Computed values

With r2SCAN+D4, we obtain for CsCuI2 [P4/nmm, #129] a lowest Γ-point phonon frequency excluding acoustic modes (imaginary reported as negative) of -47.06 cm^-1.
Calculations on stannite Cu2HgSiTe4 [I-42m, #121] with r2SCAN yield a bulk modulus B of 54 GPa.
With HSE06, we obtain for c-Zr3N4 a calculated direct band gap of 1.582 eV. Experiment gives it a band gap of 1.6 eV (cubic Th3P4 type, direct; spectroscopy combined with theory, soft X-ray spectroscopy).
With PBEsol, we obtain for Ba2SrO3 [Immm] (+1.5% uniaxial strain along [010]) a strain energy of 1.516 meV atom⁻¹ and a σ (uniaxial, tension positive) of 1.631 GPa.
Calculations on GeSn2Te3 [P-3m1] with PBEsol yield a lattice constant a of 4.347 Å, a cell length c of 10.71 Å, a theoretical density of 6.562 g/cc and a ⟨d_NN⟩ of 3.057 Å.
With OFR2, we obtain for AlB2-type BaGa2 [P6/mmm] a heat of formation of -0.55 eV per atom.
With r2SCAN, we obtain for TiCoSi [P-62m, #189] (remark: doubtful: the average over energy may be far from the value at the Fermi level itself, and can even change the other way) a DOS within ~0.2 eV of E_F of 0.648 states/eV per atom.
With r2SCAN, we obtain for In4SiO8 [C2/m, #12] a lowest Γ-point phonon frequency excluding acoustic modes (imaginary reported as negative) of -285.0 cm^-1, a relative permittivity ε_r (electronic contribution, averaged over directions) of 3.990 and a direction-averaged n(0) of 1.998.